Simulation summary

a free-standing (111) film of 8 cation layers cut from polar orthorhombic (Pca21) HfO2, polar axis c, with 1 × (F⁻ added on the positive face and O replaced by F on the negative face) per 45 Å² cell by r2SCAN+rVV10 (remark: not checked against measurements) → layer-averaged cation Bader charge (cation layer 7, numbered from the positive face of the polarisation) 2.67 e, layer-averaged cation Bader charge (cation layer 8, numbered from the positive face of the polarisation) 2.65 e
substrate-free Hf₀.₅Zr₀.₅O₂ film with a thickness of 12 cation layers, cut parallel to the (101) plane of the polar Pca21 crystal, polar axis c, Hf and Zr in alternate planes, with 1 × (OH⁻ added on the positive face and H⁺ added on the negative face) per 37 Å² cell by r2SCAN+rVV10 (remark: not checked against measurements) → layer-averaged cation Bader charge (cation layer 7, numbered from the positive face of the polarisation) 2.67 e, layer-averaged cation Bader charge (cation layer 8, numbered from the positive face of the polarisation) 2.67 e, layer-averaged cation Bader charge (cation layer 9, numbered from the positive face of the polarisation) 2.67 e, layer-averaged cation Bader charge (cation layer 10, numbered from the positive face of the polarisation) 2.67 e, layer-averaged cation Bader charge (cation layer 11, numbered from the positive face of the polarisation) 2.67 e, layer-averaged cation Bader charge (cation layer 12, numbered from the positive face of the polarisation) 2.60 e
substrate-free ZrO₂ film with a thickness of 12 cation layers, cut parallel to the (101) plane of the polar Pca21 crystal, polar axis c, with 1 × (OH⁻ added on the positive face and H⁺ added on the negative face) per 37 Å² cell by r2SCAN+rVV10 (remark: not checked against measurements) → layer-averaged cation Bader charge (cation layer 7, numbered from the positive face of the polarisation) 2.68 e, layer-averaged cation Bader charge (cation layer 8, numbered from the positive face of the polarisation) 2.68 e, layer-averaged cation Bader charge (cation layer 9, numbered from the positive face of the polarisation) 2.68 e, layer-averaged cation Bader charge (cation layer 10, numbered from the positive face of the polarisation) 2.68 e, layer-averaged cation Bader charge (cation layer 11, numbered from the positive face of the polarisation) 2.68 e, layer-averaged cation Bader charge (cation layer 12, numbered from the positive face of the polarisation) 2.61 e